Relaxed structures from a DFT study of TaBr5 adsorbed on Si-terminated TaSi2(10-12) precovered with 17.7 Ta per nm²

They can include metastable forms and reference structures, such as a clean host or a free molecule. Learned potentials proposed many of the starting structures, and made any amorphous part.

A slab (Br5Si60Ta55), relaxed in rev-vdW-DF2 with the first 45 atoms held:
120
Lattice="14.3049 0 0 -4.6427 10.6756 0 0 0 27.5" pbc="T T F"
Si 10.787 1.638 6
Si 6.519 2.264 6.038
Si -0.298 5.197 6
Si 9.74 5.822 6.038
Si 2.923 8.755 6
Si -1.344 9.381 6.038
Si 13.721 0.529 6.488
Si 2.636 4.087 6.488
Si 5.857 7.646 6.488
Ta 8.317 0.564 6.88
Si 4.068 1.101 6.86
Ta 11.538 4.123 6.88
Si 7.289 4.66 6.86
Ta 0.454 7.681 6.88
Si 10.509 8.218 6.86
Ta 0.257 3.004 7.31
Ta 3.478 6.563 7.31
Ta 6.698 10.121 7.31
Ta 1.67 0.107 7.74
Ta 4.891 3.665 7.74
Ta 8.112 7.224 7.74
Si 9.069 3.049 7.759
Si -2.015 6.607 7.759
Si 1.205 10.166 7.759
Si 12.182 1.921 8.132
Si 1.098 5.48 8.132
Si 4.319 9.038 8.132
Si 6.761 2.045 8.581
Si 2.493 2.671 8.62
Si 9.981 5.604 8.581
Si 5.714 6.229 8.62
Si -1.103 9.162 8.581
Si 8.935 9.788 8.62
Si 9.695 0.936 9.069
Si -1.389 4.494 9.069
Si 1.831 8.053 9.069
Si 0.042 1.508 9.442
Si 3.263 5.067 9.442
Si 6.483 8.625 9.442
Ta 4.291 0.971 9.461
Ta 7.512 4.53 9.461
Ta 10.733 8.088 9.461
Ta 10.536 3.411 9.891
Ta -0.548 6.97 9.891
Ta 2.672 10.528 9.891
Ta 4.079 7.616 10.264
Ta 11.951 0.481 10.379
Si 5.025 3.444 10.368
Ta 0.863 4.046 10.351
Si 8.25 7.003 10.361
Si -2.84 10.567 10.354
Si 8.171 2.321 10.687
Si 11.389 5.87 10.695
Si 0.26 9.441 10.686
Si 2.744 2.469 11.245
Si 12.804 3.003 11.232
Si 5.96 5.988 11.155
Si 1.724 6.567 11.163
Si 9.19 9.543 11.203
Si 4.926 10.154 11.176
Si 8.924 4.851 11.623
Si -2.15 8.393 11.617
Si 5.647 1.307 11.651
Si -0.801 5.523 12.035
Si 2.356 9.111 11.951
Si 10.284 1.939 12.052
Ta 6.688 8.439 12.121
Ta 0.311 1.355 12.183
Ta 3.544 4.942 12.189
Ta 3.309 0.189 12.433
Ta 6.609 3.749 12.382
Ta 9.819 7.295 12.402
Si 4.107 7.587 12.736
Ta 7.928 0.849 12.78
Ta 11.189 4.421 12.826
Ta 0.148 7.946 12.798
Si 1.085 4.018 12.976
Si 12.026 0.23 13.052
Si 6.713 6.174 13.51
Si -4.194 9.726 13.523
Si 3.277 2.707 13.774
Si 4.925 9.902 13.788
Si 12.827 2.807 13.89
Si 2.028 6.562 13.922
Ta -2.147 8.292 14.247
Ta 5.547 1.353 14.297
Ta 8.817 4.857 14.269
Ta 2.445 9.205 14.481
Ta 10.356 1.824 14.594
Si 7.687 2.674 14.59
Ta -0.716 5.35 14.56
Si -0.174 9.829 14.642
Si 10.881 6.244 14.716
Ta 8.383 7.832 14.705
Ta 5.253 4.26 14.763
Ta 2.122 0.488 14.94
Ta 4.974 7.467 15.012
Ta 13.433 0.673 15.138
Ta 0.729 2.895 15.217
Ta 2.628 4.752 15.502
Ta 6.657 9.736 15.535
Ta 0.41 7.627 15.783
Ta 11.466 4.043 15.922
Ta 8.239 0.582 16.01
Ta 7.017 5.756 16.238
Ta 10.312 8.974 16.21
Ta 3.779 2.152 16.356
Ta 8.929 3.422 16.73
Ta 6.309 2.601 16.852
Ta 9.558 6.143 16.919
Ta -1.937 6.628 16.903
Ta 2.987 7.785 16.933
Ta 1.141 10.369 16.874
Ta -1.485 9.444 16.969
Br 2.625 5.407 18.105
Br 3.565 9.973 18.38
Ta 0.76 7.575 18.486
Br -1.046 5.742 19.17
Br -0.183 9.903 19.291
Br 1.93 7.504 20.757

A slab (Br5Si60Ta55), relaxed in rev-vdW-DF2 with the first 45 atoms held:
120
Lattice="14.3049 0 0 -4.6427 10.6756 0 0 0 27.5" pbc="T T F"
Si 10.787 1.638 6
Si 6.519 2.264 6.038
Si -0.298 5.197 6
Si 9.74 5.822 6.038
Si 2.923 8.755 6
Si -1.344 9.381 6.038
Si 13.721 0.529 6.488
Si 2.636 4.087 6.488
Si 5.857 7.646 6.488
Ta 8.317 0.564 6.88
Si 4.068 1.101 6.86
Ta 11.538 4.123 6.88
Si 7.289 4.66 6.86
Ta 0.454 7.681 6.88
Si 10.509 8.218 6.86
Ta 0.257 3.004 7.31
Ta 3.478 6.563 7.31
Ta 6.698 10.121 7.31
Ta 1.67 0.107 7.74
Ta 4.891 3.665 7.74
Ta 8.112 7.224 7.74
Si 9.069 3.049 7.759
Si -2.015 6.607 7.759
Si 1.205 10.166 7.759
Si 12.182 1.921 8.132
Si 1.098 5.48 8.132
Si 4.319 9.038 8.132
Si 6.761 2.045 8.581
Si 2.493 2.671 8.62
Si 9.981 5.604 8.581
Si 5.714 6.229 8.62
Si -1.103 9.162 8.581
Si 8.935 9.788 8.62
Si 9.695 0.936 9.069
Si -1.389 4.494 9.069
Si 1.831 8.053 9.069
Si 0.042 1.508 9.442
Si 3.263 5.067 9.442
Si 6.483 8.625 9.442
Ta 4.291 0.971 9.461
Ta 7.512 4.53 9.461
Ta 10.733 8.088 9.461
Ta 10.536 3.411 9.891
Ta -0.548 6.97 9.891
Ta 2.672 10.528 9.891
Ta 11.945 0.488 10.338
Si 5.032 3.442 10.346
Ta 0.869 4.061 10.319
Si 8.252 7.004 10.357
Ta 4.087 7.602 10.359
Si -2.827 10.561 10.366
Si 8.147 2.324 10.691
Si 11.385 5.896 10.694
Si 0.28 9.449 10.72
Si 12.803 3.037 11.142
Si 2.731 2.434 11.178
Si 5.973 5.996 11.199
Si 1.693 6.6 11.192
Si 9.173 9.552 11.21
Si 4.939 10.111 11.209
Si 5.673 1.283 11.638
Si 8.913 4.831 11.617
Si -2.198 8.426 11.662
Si 10.263 1.953 12.007
Si -0.786 5.496 12.001
Si 2.413 9.054 12.028
Ta 0.269 1.36 12.094
Ta 3.501 4.908 12.061
Ta 6.764 8.477 12.174
Ta 3.327 0.222 12.44
Ta 6.562 3.747 12.412
Ta 9.793 7.294 12.427
Ta 7.949 0.852 12.789
Ta 11.202 4.381 12.754
Ta 0.073 7.98 12.823
Si 12.119 0.431 12.934
Si 0.97 3.834 12.928
Si 4.176 7.379 13.012
Si 3.626 2.696 13.506
Si 6.87 6.16 13.545
Si 9.775 9.84 13.67
Si -1.246 3.011 13.772
Si 1.822 6.467 13.813
Si 4.941 9.925 13.824
Ta 5.645 1.298 14.287
Ta 8.976 4.782 14.251
Ta -2.34 8.542 14.302
Ta 10.403 1.886 14.531
Ta -0.637 5.522 14.542
Si 7.67 2.728 14.631
Si 11.043 6.216 14.593
Ta 2.524 9.014 14.572
Si -0.177 9.814 14.688
Ta 1.865 0.965 14.801
Ta 5.195 4.379 14.847
Ta 8.624 7.609 14.913
Ta 2.245 4.3 15.079
Ta 5.538 7.761 15.119
Ta 7.061 9.907 15.164
Ta 13.395 1.097 15.266
Ta 8.296 0.55 15.884
Ta 11.615 4.032 15.905
Ta 3.373 6.507 15.876
Ta 0.159 3.238 16.119
Ta 0.492 7.644 16.075
Ta 3.888 2.18 16.214
Ta 7.181 5.525 16.263
Ta 10.183 9.37 16.263
Ta 9.085 3.26 16.714
Ta -2.04 7.066 16.777
Ta 6.425 2.549 16.91
Ta 9.718 5.975 16.945
Ta 1.162 10.42 16.852
Ta -1.562 9.913 16.989
Br 2.013 6.642 18.175
Ta -0.098 8.347 18.808
Br -1.942 6.437 19.267
Br 1.856 10.082 19.286
Br -1.825 10.205 19.55
Br 0.451 7.678 21.272

A slab (Si60Ta54), relaxed in rev-vdW-DF2 with the first 45 atoms held:
114
Lattice="14.3049 0 0 -4.6427 10.6756 0 0 0 27.5" pbc="T T F"
Si 10.787 1.638 6
Si 6.519 2.264 6.038
Si -0.298 5.197 6
Si 9.74 5.822 6.038
Si 2.923 8.755 6
Si -1.344 9.381 6.038
Si 13.721 0.529 6.488
Si 2.636 4.087 6.488
Si 5.857 7.646 6.488
Ta 8.317 0.564 6.88
Si 4.068 1.101 6.86
Ta 11.538 4.123 6.88
Si 7.289 4.66 6.86
Ta 0.454 7.681 6.88
Si 10.509 8.218 6.86
Ta 0.257 3.004 7.31
Ta 3.478 6.563 7.31
Ta 6.698 10.121 7.31
Ta 1.67 0.107 7.74
Ta 4.891 3.665 7.74
Ta 8.112 7.224 7.74
Si 9.069 3.049 7.759
Si -2.015 6.607 7.759
Si 1.205 10.166 7.759
Si 12.182 1.921 8.132
Si 1.098 5.48 8.132
Si 4.319 9.038 8.132
Si 6.761 2.045 8.581
Si 2.493 2.671 8.62
Si 9.981 5.604 8.581
Si 5.714 6.229 8.62
Si -1.103 9.162 8.581
Si 8.935 9.788 8.62
Si 9.695 0.936 9.069
Si -1.389 4.494 9.069
Si 1.831 8.053 9.069
Si 0.042 1.508 9.442
Si 3.263 5.067 9.442
Si 6.483 8.625 9.442
Ta 4.291 0.971 9.461
Ta 7.512 4.53 9.461
Ta 10.733 8.088 9.461
Ta 10.536 3.411 9.891
Ta -0.548 6.97 9.891
Ta 2.672 10.528 9.891
Ta 11.945 0.488 10.344
Si 5.035 3.444 10.348
Ta 0.868 4.06 10.324
Ta 4.086 7.608 10.345
Si 8.25 7.006 10.361
Si -2.836 10.558 10.36
Si 8.146 2.327 10.699
Si 11.388 5.892 10.69
Si 0.286 9.447 10.719
Si 12.806 3.033 11.144
Si 2.727 2.434 11.179
Si 5.968 5.999 11.192
Si 1.695 6.602 11.189
Si 9.173 9.552 11.214
Si 4.933 10.116 11.215
Si 5.678 1.286 11.631
Si 8.912 4.833 11.615
Si -2.184 8.422 11.643
Si 10.264 1.955 12.021
Si -0.776 5.491 11.998
Si 2.424 9.052 12.035
Ta 0.269 1.357 12.095
Ta 3.488 4.913 12.061
Ta 6.758 8.481 12.175
Ta 3.333 0.218 12.42
Ta 6.548 3.753 12.426
Ta 9.806 7.3 12.421
Ta 7.951 0.867 12.805
Ta 11.204 4.384 12.755
Ta 0.083 7.967 12.826
Si 12.116 0.423 12.947
Si 0.98 3.827 12.956
Si 4.161 7.367 12.985
Si 3.596 2.704 13.519
Si 6.84 6.154 13.535
Si 9.812 9.825 13.671
Si -1.265 2.996 13.787
Si 1.881 6.455 13.839
Si 4.925 9.917 13.831
Ta 8.97 4.784 14.243
Ta 5.639 1.33 14.277
Ta -2.319 8.501 14.287
Ta -0.637 5.537 14.532
Ta 10.404 1.874 14.553
Si 11.012 6.215 14.582
Ta 2.53 8.971 14.593
Si -0.231 9.883 14.623
Si 7.656 2.751 14.663
Ta 1.891 0.9 14.811
Ta 5.124 4.438 14.86
Ta 8.58 7.619 14.877
Ta 2.265 4.315 15.132
Ta 5.489 7.73 15.132
Ta 7.032 9.901 15.182
Ta 13.416 1.065 15.261
Ta 8.274 0.558 15.891
Ta 11.603 4.055 15.922
Ta 0.394 7.734 15.922
Ta 3.386 6.522 16.032
Ta 0.112 3.275 16.11
Ta 3.867 2.116 16.236
Ta 7.172 5.507 16.238
Ta 10.231 9.309 16.291
Ta 9.086 3.264 16.739
Ta -2.064 6.962 16.709
Ta 1.135 10.477 16.728
Ta 6.396 2.579 16.926
Ta 9.703 6.003 16.937
Ta -1.531 9.779 16.891
